When CFO adsorbed on the Ir (211) facet is calculated with rev-vdW-DF2, the net Bader charge on the adsorbate is -0.40 e, the work function change on adsorption (one adsorbate per 1.09 nm²) is 0.25 eV and the highest harmonic wavenumber of the adsorbate is 1369 cm-1.

When antipolar orthorhombic (Pbca) HfO2 doped with 3.12 cat.% Mg, charge-compensated by oxygen vacancies on 1.56% of the O sites (polar-phase (111) in-plane lattice, ε_∥ = +1%, this phase in its lowest-energy epitaxial orientation, single quasirandom Hf31MgO63 supercell) is calculated with HSE06 on r2SCAN+rVV10 geometries (remark: not checked against measurements), the calculated band gap (counting any defect levels) is 5.44 eV.

We ran DD-PBE0 on HSE06 geometries on Mo incorporated on the Hf sublattice (Mo_Hf) in monoclinic HfO2 (P2_1/c) (charge +1, spin 1/2, about C1 symmetry, nucleus: Hf with 7 O at 2.03 to 2.24 Å, 3.29 Å from the atom with the most spin) and found that its net spin on the atom (in its Voronoi cell) is 0.001 electrons.

We ran harmonic transition-state theory on rev-vdW-DF2 on MoO2F* → MoO2* + F* on Mo(110) already carrying 7.1 × 10¹⁴ C adatoms/cm² (supercell area of 1.12 nm²) (remark: this method missed its lab check on clean surfaces' barriers; the surface itself rearranges; the layer has a lower arrangement that the search missed; the barrier may be too high, as the path starts above the reactants' lowest state; the search may have missed a lower arrangement of the layer; may include a further rebuilding of the surface; DFT didn't follow the whole path) and found that its log10 of the forward rate constant in s⁻¹ (200 °C) is 6.1, its log10 of the forward rate constant in s⁻¹ (300 °C) is 7.2 and its log10 of the forward rate constant in s⁻¹ (400 °C) is 7.9.

When Zn-Nb co-doped wurtzite GaN with 16.7% Zn and 8.33% Nb on the cation sites (cell relaxed to zero stress, single Ga36Zn8Nb4N48 SQS, all units switched together via the layered hexagonal phase) is calculated with DFT (LDA) (remark: not checked against measurements), the switching barrier is 357.6 meV per formula unit, the energy of the reversed state relative to the start, with the dopants left in place is 1.4 meV per formula unit and the spontaneous polarization (half the charge switched along c) is 133.9 μC/cm².

When gaseous iPrCp (name: isopropylcyclopentadienyl radical) is calculated with ωB97M-V//ωB97X-D3(BJ) (remark: spin-contaminated), the C 2p share of the orbital emptied by vertical ionization is 97 % and the root-mean-square radius of the orbital emptied by vertical ionization is 1.8 Å.

We ran ωB97X-D3(BJ) on gaseous Pt(cod) (name: (1,5-cyclooctadiene)platinum) and found that its zero-point energy is 4.998 eV.

We ran r2SCAN+rVV10 on the reaction SiMe2(nOct)(NMe2) → C12H28NSi* + H* (by C-H scission; SiMe2(nOct)(NMe2) = (dimethylamino)dimethyl(octyl)silane) on clean (111) surface of copper (surface cell area 1.48 nm²) (remark: crowded by its periodic images) and found that its C-H distance at the transition state (a bond that the reaction breaks) is 1.68 Å, its lower bound on the transition state's imaginary frequency is 1002 cm-1 and its zero-point correction to the transition-state energy (relative to the separated reactants) is -0.20 eV.

When a top Al atom (originally bonded to 4 F and 2 O) carrying 3 acac (the surface has 3 F fewer) on AlOF (amorphous) (rebuilt surface geometry, in-plane cell area 1.39 nm²) is calculated with r2SCAN+rVV10 (remark: a state may be metastable; crowded by its periodic images; one site of one small amorphous model), the Bader charge of the Al atom is 2.62 e, the total Bader charge of the ligands is -2.59 e, the outward displacement of the Al atom is 2.64 Å, the length of the Al atom's shortest bond to the surface is 1.86 Å and the number of the Al atom's remaining bonds to the surface is 1.

When the reaction CNH2* → NH2* + C* on N-terminated ε-TaN(10-11) is calculated with r2SCAN+rVV10//rev-vdW-DF2 (remark: the same calculation in rev-vdW-DF2 missed its lab check), the activation barrier from the adsorbed reactant is 1.15 eV.

We ran DFT (LDA) on the rutile polymorph of TiO2 ((110) film strained 25% of the way to the lattice of RuO2, space group Cmmm, the ideal rutile cell's axes a ≤ b, single domain at 0 K and fixed strain) (remark: the same calculation in r2SCAN+rVV10 missed its lab check; functionals disagree on whether it's polar; undoped rutile TiO2 comes out much too soft) and found that its permittivity between fields of ±1 MV/cm (normal to the film) is 197, its polarization induced by 1 MV/cm (normal to the film) is 17.35 μC/cm² and its energy density stored at 1 MV/cm (normal to the film) is 7.38 J/cm³.

We ran r2SCAN-D4//ωB97X-D3(BJ) on gaseous TaO2I (name: iododioxotantalum) (remark: not checked against measurements; probably a little low, as the bonds to iodine come out too short) and found that its vertical electron affinity is 2.62 eV and its anion vertical detachment energy is 2.99 eV.

When a freestanding (001)-oriented ZrO2 thin film 6 cation layers thick, cut from the ferroelectric orthorhombic Pca2_1 phase (1 by 2 cell, polar axis c, positive face takes up 3 OH⁻ and negative face an equal number of H⁺ per 53 Å² cell) is calculated with HSE06 on r2SCAN+rVV10 geometries (remark: not checked against measurements; includes the effect of the field from its faces' net charge; rough, as the bare film leaves this phase), the energy change from the bare film (per pair of charges put on the faces, taking up H2O, negative if favorable) is -1.578 eV.

When a substitutional Se dopant (Se_C) in cubic C (Fd-3m) (charge state +2) is calculated with DFT-r2SCAN, the distance from Se to C (the 4 nearest C) is 1.78 Å and the stretching force constant between Se and C (the 4 nearest C) is 23.5 eV/Å².

When the unimolecular gas-phase decomposition of CuCl(OH2) to CuCl + H2O is calculated with r2SCAN-D4//ωB97X-D3(BJ) (remark: not checked against measurements), the bond dissociation energy at 0 K is 1.34 eV.

When gaseous Zr(OMe)3⁺ (singlet, cation of: trimethoxozirconium) is calculated with ωB97X-D3(BJ), the zero-point energy is 3.434 eV.

When H interstitial in 3:1:1 (In:Ga:Zn) amorphous In-Ga-Zn oxide (-1 charge state, hydroxyl O coordinated to In (2.10 Å), Zn (2.24 Å) and In (2.28 Å), H 2.01 Å from its second-nearest O) is calculated with DFT-r2SCAN (remark: a learned potential made the glass; this method's wavenumbers just missed their lab check), the harmonic O-H stretch wavenumber is 3546 cm-1, the O-H bond length is 0.975 Å and the Bader charge of H is 0.59 e.

When SrTiO3 (perovskite, 4 f.u.) with 1 Ga-for-Ti and 1 Ta-for-Ti substitutions (lowest-energy configuration found, zero stress, space group P4, pseudocubic axes with a ≤ b ≤ c) is calculated with r2SCAN+rVV10 (remark: not checked against measurements), the lattice constant a is 3.897 Å, the lattice constant b is 3.897 Å, the lattice constant c is 3.953 Å, the volume per formula unit is 60.02 Å³ and the mean bond angle at the anions that join octahedra is 172.2 degrees.

We ran DFT-r2SCAN on the (1 0 -1)/(-3 3 -2) asymmetric GB (θ = 83°) of MoSi2 (C11b) and found that its radius of the largest interstitial hole, to the nearest nucleus is 2.10 Å.

When a Zn atom (bonded to 3 O; to 4 O without the defect; 2.32 Å from the defect) at an O vacancy holding one H (charge +1; as H on metal; the missing O was bonded to 1 Ga and 2 Zn; nearest metals Ga at 1.8 Å, Zn at 2.0 Å, Zn at 2.3 Å, Zn at 2.9 Å and Zn at 3.2 Å) in amorphous indium gallium zinc oxide with an atomic ratio of In:Ga:Zn = 5:1:3 is calculated with LAK on r2SCAN geometries (remark: such values missed their lab check; a learned potential made the glass), the quadrupole coupling C_Q of ⁶⁷Zn is 47.2 MHz.

We ran one-shot HSE06 on r2SCAN+rVV10 orbitals and geometries on a freestanding (111)-oriented monoclinic Hf0.5Zr0.5O2 (P21/c) thin film with a thickness of 3 cation layers (layered Hf/Zr ordering, 4 adsorbed H2O per face, 49 Å² surface cell) (remark: this method missed its lab check; sensitive to the arrangement of H; the k-mesh can miss a band edge) and found that its ionisation energy (from the bulk band edge, face with the higher vacuum level) is 7.12 eV and its ionisation energy (from the bulk band edge, face with the lower vacuum level) is 7.01 eV.

When the aqueous cleavage of the Si-N bond of Si(NHSiH3)2(OH)-NHSiH3 (a cluster model of silicon nitride) by HF with HCl (3 further explicit waters, etchant at 1 mol/L, its parts already together, associative path) is calculated with LC-ωPBE-D3(BJ)/SMD//B3LYP-D4 (remark: this method missed its lab check; the change with temperature is unreliable; ωB97M-V's Si-N barriers are far below those from measured etch rates), the log10 of the Eyring rate per bond in s⁻¹ (80 °C, 1 mol/L of preassociated etchant) is 6.6.

We ran DD-PBE0 on HSE06 geometries on a missing B atom (V_B) in c-BN (q = -1, S = 1, approx. Cs point group) and found that its net spin on all the B atoms is -0.03 electrons and its net spin on all the N atoms is 2.03 electrons.

We ran PW6B95-D3(BJ)//ωB97X-D3(BJ) on SiH2Cl2 + SiH3 → SiH2Cl + SiH3Cl (abstraction, gas phase) (remark: the same calculation in ωB97M-V missed its lab check on activation energies) and found that its activation enthalpy at 298 K (from separated reactants, doublet path) is 56.5 kJ/mol.